Calculated properties

- Ta<sub>62</sub>Cu<sub>38</sub> amorphous alloy: r2SCAN (remark: a learned potential made the glass; some cells are partly ordered) mass density 14.2 g cm⁻³
- amorphous Al66Si25Sc9 oxide: a learned potential mass density 2.809 g cm⁻³, total atom concentration 80.914 atoms/nm³, average coordination number of the cations 4.438
- a-Al<sub>25</sub>O<sub>62.5</sub>Si<sub>12.5</sub>, interstitial copper: HSE06 (remark: this method missed its lab check; a learned potential made the glass; HSE06 spreads holes too much in silica; often inside a band) site-to-site standard deviation of the vertical transition level (+1 → +2) relative to the valence band maximum 0.36 eV
- amorphous Zn60Ga40 oxide: r2SCAN+rVV10 (remark: a learned potential made the glass) Cahill–Pohl κ<sub>min</sub> at room temperature 0.96 W m⁻¹ K⁻¹, Cahill-Pohl minimum thermal conductivity at high temperature 1.1 W m⁻¹ K⁻¹, longitudinal wave velocity 5.14 km/s, transverse sound velocity 2.59 km/s